- B1 Ga3 Ta3 (space group Imm2): r²SCAN mean density of states in a window of roughly ±0.4 eV centred on EF 0.336 states/eV per atom, highest Γ-point phonon frequency of the simulation cell 641.0 cm-1
- Co3 Nb1 Ni1 Rh1 (space group R3m): PBEsol mean density of states in a window of roughly ±0.4 eV centred on EF 1.321 states/eV per atom, spin polarization near the Fermi level -47.03 %, G_Hill 107.0 GPa, VRH Young's modulus 279.3 GPa, highest Γ-point phonon frequency of the simulation cell 399.5 cm-1, largest local magnetic moment (spin contribution) 1.355 μB
- Rh3 V1 (space group R3̄m): optPBE-vdW mean density of states in a window of roughly ±0.4 eV centred on EF 0.837 states/eV per atom
- Ag3 Al2 Sr1 (space group P6/mmm): LDA (remark: doubtful) mean density of states in a window of roughly ±0.4 eV centred on EF 0.441 states/eV per atom
- Au4 Ti1 (space group I4/m): r²SCAN mean density of states in a window of roughly ±0.4 eV centred on EF 0.712 states/eV per atom
- Ge1 Mg4 Mn4 Si3 (space group I4mm), uniaxial ε_[110] = +1.5%, ε⊥ = 0: r2SCAN+rVV10 (remark: not the ground state; doubtful: the cells may be in different spin or electronic states, so their differences needn't come from the stated change) mean density of states in a window of roughly ±0.4 eV centred on EF 0.532 states/eV per atom, spin polarization near the Fermi level -9.61 %, largest local magnetic moment (spin contribution) 2.792 μB, E_strained − E_unstrained 1.830 meV per atom, uniaxial stress (tension positive) 1.389 GPa
- Al1 Ir1 (space group P4/mmm): OFR2 mean density of states in a window of roughly ±0.4 eV centred on EF 0.356 states/eV per atom
- Pb1 Rh2 Si1 Y2 (space group Imma): HSE03 mean density of states in a window of roughly ±0.4 eV centred on EF 0.507 states/eV per atom, highest Γ-point phonon frequency of the simulation cell 312.2 cm-1, mixing energy relative to YRhSi and YRhPb in the P4/nmm structure 60.08 meV per atom